A surface W atom (bonded to 10 W, and to S of the adsorbate; level with the adsorbate-free surface's top heavy atom; one of 2 alike) beside reacted MeSH (split into CH3S (on W) and H (on W)) on W(110) (clean surface) (adsorbate coverage of 0.88 per nm²) was studied in r²SCAN+rVV10 (remark: other products may be lower), where its smallest bonded W–W distance equals 2.68 Å, its longest W–W bond equals 3.24 Å and its W–S bond length to the adsorbate equals 2.42 Å. Within PBEsol on HSE06 geometries, an N dangling bond (backed by two Si) (charge -1; 1.3 Å into the amorphous Si3N4 from the interface; nearest its centre are N at 0.0 Å, Si at 1.7 Å and Si at 1.7 Å) in a stack of SiO2-on-Si3N4 structure (model no. 2) (remark: atoms' shifts narrowly missed their lab check; one small model of the interface) is found to have a defect-induced chemical shift of the nitrogen 1s binding energy (initial state, one atom, higher-valued of 2 environments at 3.1 Å from the defect centre) of -0.29 eV, a defect-induced initial-state ΔE_B(O 1s) for one atom at a distance of 3.4 Å from the defect center of -0.40 eV, a defect-induced initial-state ΔE_B(N 1s) for one atom at a distance of 3.7 Å from the defect center of -0.49 eV, a defect-induced initial-state ΔE_B(Si 2p) for one atom at a distance of 3.8 Å from the defect center of -0.35 eV, a defect-induced initial-state ΔE_B(O 1s) for one atom at a distance of 3.9 Å from the defect center of -0.38 eV and a defect-induced initial-state ΔE_B(Si 2p) for one atom at a distance of 3.9 Å from the defect center of -0.28 eV. Ni3Sn (Pmmn, No. 59) (axes labelled so that a is shorter than b) was studied in r²SCAN with spin–orbit coupling (remark: not checked against measurements), where its G/A (ballistic) across (111) equals 0.745 ×10¹⁵ S/m² and its mean ballistic G/A, averaged over all planes equals 0.731 ×10¹⁵ S/m². An O atom (bonded to 3 In and 1 Ga; 3.94 Å from the defect) at an O vacancy holding one H (charge -1; as H on metal; the missing O was bonded to 2 In and 1 Zn; nearest metals Zn at 1.8 Å, In at 2.1 Å, In at 2.3 Å, In at 3.3 Å and In at 3.4 Å) in amorphous InGaZnO_x (In/Ga/Zn molar ratio 2/1/3) was studied in HSE06 on r²SCAN geometries (remark: such values missed their lab check; a learned potential made the glass; metals trap two of the electrons, and in HSE06 such forms are almost never as stable as charge +1; includes a lasting rearrangement of the glass), where its ¹⁷O quadrupolar coupling constant C_Q equals 2.91 MHz. Within harmonic transition-state theory on RPBE//rev-vdW-DF2, decomposition of adsorbed Rh(CH2CHCH2)3 to adsorbed Rh(CH2CHCH2)2 and adsorbed CH2CHCH2 on Rh(111) with 5.1 preadsorbed H atoms per nm² (1.57 nm² surface supercell) (remark: any barrier to entering the layer is left out; only an estimate, as no saddle converged; may be too fast, as any rise to the separated fragments isn't counted) is found to have a log₁₀ of the reaction probability per gas-surface collision at 300 °C, without blocking by the layer of -7.4. interstitial H in amorphous In-Ga-Zn oxide (In:Ga:Zn = 1:1:2) (162-atom sample no. 6, Fermi level at the conduction band minimum, against ½H2) was studied in HISS (remark: a learned potential made the glass; the activation energy is too high, to judge by measurements), where its ΔE_f(min) + ΔE_m(long-range) for charge state +1 equals 0.59 eV. gaseous RuHCl2⁺ (triplet, cation of: dichlorohydridoruthenium) was studied in PBE0-D3(BJ)//ωB97X-D3(BJ), where its electronic energy difference E(quintet) − E(triplet) equals 0.19 eV. an isolated pair of neutral Fe and Y atoms (lowest electronic state found, classical scattering by the repulsive part of the potential, by centre-of-mass energy) was studied in scalar-relativistic r²SCAN (remark: not checked against measurements), where its elastic momentum-transfer cross section Q_m at 100 eV equals 3.56 Å², its elastic momentum-transfer cross section Q_m at 300 eV equals 2.33 Å², its elastic momentum-transfer cross section Q_m at 1000 eV equals 1.34 Å² and its elastic momentum-transfer cross section Q_m at 3000 eV equals 0.688 Å². Within PBEsol on HSE06 geometries, a substitutional iron impurity at the indium site (Fe_In) in cubic In2O3 (charge +2, spin 3/2, on the In site with 6 O at a mean 2.18 Å, about S6 symmetry, nucleus: In with 6 O at 2.17 to 2.23 Å, 5.07 Å from the atom with the most spin, mean of 6 alike) (remark: the isotropic part lacks core polarization) is found to have a Fermi contact hyperfine parameter a of ¹¹⁵In of -2.16 MHz and a ¹¹⁵In dipolar hyperfine coupling T (A∥ = A_iso + 2T) of 0.11 MHz. Within r²SCAN+rVV10, AlMe2Cl adsorbed on fluorinated α-Al2O3(0001), with 15.3 bridging F per nm² (coverage 0.73 × 10¹⁴ cm⁻², molecular state) is found to have a shortest nonbonded Al···F distance between adsorbate Al and surface F of 2.81 Å. Within LDA + Kubo-Greenwood on PBEsol geometries, randomly distributed substitutional Si on Co sites in Co (P6_3/mmc, No. 194) (6.2 per 100 host sites, ferromagnetic initial configuration, static lattice, directionally averaged, two-current model) (remark: not checked against measurements; the extrapolation to zero broadening is over 20% unsure; spin mixing could raise it) is found to have a residual resistivity ρ_0 of 23.2 μΩ-cm and a specific residual resistivity of the defects ρ_0/c of 3.7 μΩ cm per % of sites. An O atom (bonded to 2 Ga and 1 Zn; 3.08 Å from the defect) at an O vacancy holding two H (charge +2; as one H on metal and a hydroxyl; the missing O was bonded to 2 In and 1 Ga; nearest metals Ga at 1.9 Å, In at 2.1 Å, In at 2.2 Å, Ga at 3.2 Å and Ga at 3.2 Å) in amorphous InGaZnO_x (In/Ga/Zn molar ratio 1/3/2) was studied in r2SCAN meta-GGA (remark: not checked against measurements; a learned potential made the glass; without the cell's charged background, about 0.2 eV higher per unit of positive charge; with the core hole its sign may differ), where its O 1s binding energy shift in the initial-state approximation, relative to the O mean in the pristine film equals 0.50 eV and its change in the atom's initial-state O 1s binding energy on introducing the defect equals 0.16 eV. Within RPBE//rev-vdW-DF2, *SiF3CH3 → *SiF2CH3 + *F on NbSi2(10-12) (Si-terminated) is found to have an activation barrier relative to the adsorbed reactant of 1.09 eV and a saddle-point energy with respect to the gaseous reactant of 1.18 eV. Within HSE06 hybrid DFT, ZrO2:(Y,V) in the polar Pca2₁ phase, on 3.12% and 3.12% of cation sites respectively (zero stress, single Zr30YVO64 SQS, single domain, axis 1 ∥ long axis, axis 3 ∥ P (fluorite reference)) (remark: not checked against measurements) is found to have a d33 of -1.8 pm/V, a d31 of -6.9 pm/V, a d32 of -2.3 pm/V, a d15 of -7.9 pm/V, a d24 of 8.0 pm/V and a d33,f with in-plane substrate clamping, along c of -4.02 pm/V. Within RPBE//rev-vdW-DF2, cyclo[CH(SiI2)CHCHCHCH]* ⟶ (Cp)* + SiI2* on CoSi2(111) with Si termination (remark: not checked against measurements) is found to have a ΔE_r (each adsorbed species calculated separately) of -0.30 eV. Sn in place of one Mo atom 5.2 Å below the Mo(111) surface was studied in r²SCAN+rVV10 on rescaled rev-vdW-DF2 geometries (remark: the same calculation in rev-vdW-DF2 missed its lab check on pure metals), where its substitution energy referenced to solid α-Sn and solid Mo equals 1.02 eV. the Σ9(221)[1-10] symmetric tilt GB in fcc Au was studied in r2SCAN meta-GGA (remark: this method missed its lab check), where its grain boundary energy per unit area equals 0.301 J/m^2 and its excess volume per unit area equals 0.35 Å. an interstitial O2 molecule in 1:3:6 amorphous In-Ga-Zn oxide (ratio In:Ga:Zn) (Fermi energy at the conduction band edge, relative to gaseous O2) was studied in HSE06 hybrid DFT (remark: a learned potential made the glass; not checked against measurements, and a related check on crystals missed; without dispersion), where its site-to-site standard deviation of the formation energy E_f in the 0 charge state (sites beside voids) equals 0.42 eV, its site-to-site standard deviation of the formation energy E_f in the -1 charge state (sites beside voids) equals 0.27 eV and its site-to-site standard deviation of the formation energy E_f in the -2 charge state (sites beside voids) equals 0.45 eV. An O atom (bonded to 2 In and 1 Zn at 1.90 to 2.16 Å) in low-density a-InGaZnO4 (ρ = 5.53 g/cm³) (sample 4, generated by quenching, no defect introduced) was studied in r2SCAN meta-GGA (remark: such values missed their lab check; a learned potential made the glass), where its ¹⁷O quadrupolar coupling constant C_Q equals 4.87 MHz and its electric field gradient asymmetry parameter equals 0.55. Within optB86b-vdW, a MoS2 monolayer on a polar CuBiP2S6 monolayer (2×2 stacked on 1×1, lattice mismatch accommodated by straining the polar layer, polarized away from MoS2 with its Cu on the far side) (remark: not checked against measurements) is found to have a VBO (MoS2 − polar layer) of 0.372 eV, a valence band maximum of MoS2 relative to the vacuum level below the polar layer of -5.721 eV, a conduction-band offset (CBO) of MoS2 with respect to the polar layer of 0.092 eV and a MoS2 CB edge vs. vacuum below the polar layer of -4.012 eV. Tricarbonyl(1,3-cyclohexadiene)ruthenium adsorbed on a full inhibitor layer of acetylacetone (enol) (bound by Hacac + NH2* → C5H7O2* + NH3; 3.4 per nm²) on a-Si3N4 with 4.3 NH2/nm² and 4.3 NH/nm² (1.16 nm² surface unit cell) was studied in ωB97M-V//r²SCAN+rVV10 (remark: not checked against measurements; one patch of a glass that a learned potential made; the slab has a lower form), where its adsorption energy of the intact molecule, negative when bound equals -0.67 eV. Within LAK + Boltzmann transport with a constant relaxation time, Heusler Ni2TiGa (r2SCAN lattice parameters and atomic positions) (remark: the same calculation in r2SCAN missed its lab check on Hall coefficients for a constant mean free path; the lattice has imaginary phonons at 295 K in one or more functionals; the mean Hall coefficient's sign depends on the scattering that is assumed) is found to have an ordinary Hall coefficient R_0 in the weak-field limit at 295 K (negative for electron-like carriers) of 0.777 ×10⁻¹⁰ m³/C. a pair of neutral He and Mn atoms in vacuum (lowest state found, E(AB) − E(A) − E(B)) was studied in scalar-relativistic LDA (remark: not checked against measurements), where its interaction potential at an internuclear distance of 2 Å equals 0.437 eV, its interaction potential at an internuclear distance of 2.2 Å equals 0.284 eV, its interaction potential at an internuclear distance of 2.4 Å equals 0.176 eV, its interaction potential at an internuclear distance of 2.6 Å equals 0.102 eV, its interaction potential at an internuclear distance of 2.8 Å equals 0.052 eV and its interaction potential at an internuclear distance of 3 Å equals 0.022 eV. Within ωB97M-V without VV10//ωB97X-D3(BJ), gaseous ZnMe2(NMe3) (name: dimethyl(trimethylamine)zinc) is found to have a permanent dipole moment of 3.60 D.